Simulation summary

Task: estimate the DFT-PBE result for the (11-20) surface of CdZn4S3Te2 (R3m) (6.2 Å film).
Answer: electron affinity 3.77 eV